First-principles data

We ran r2SCAN on Ta₂WTiC₄ (Amm2) and found that its bulk resistivity at room temperature is 122.2 uOhm cm.
We ran r2SCAN on Cs₃TaO₂S₂ (Imm2) and found that its mean atomic volume is 35.5 Å3/atom.
When BaBO₃ (P1) (under an applied pressure of 4.5 GPa) is calculated with r2SCAN, the mean atomic volume is 14.1 Å3/atom.
We ran r²SCAN+SOC on Na₃La₃S₃Te₂Se (Cm) and found that its harmonic mean of the directional hole effective masses is 0.837 m_e.
When InAl₃N₃As (Pm) (under an applied pressure of 16 GPa) is calculated with AM05, the average DOS within approximately ±0.2 eV of the Fermi level is 0.059 states/eV per atom.
When Ag₉Cu (P4/mmm) is calculated with HSE06, the mean atomic volume is 17.2 Å3/atom.
When TiAu₄Zn₃ (P4/mmm) is calculated with HSE06, the average DOS within approximately ±0.2 eV of the Fermi level is 0.385 states/eV per atom.
We ran HSE06 on ZrGa₂Si (P4/mmm) (keeping the ZrGa₂Al lattice) and found that its average DOS within approximately ±0.2 eV of the Fermi level is 0.407 states/eV per atom.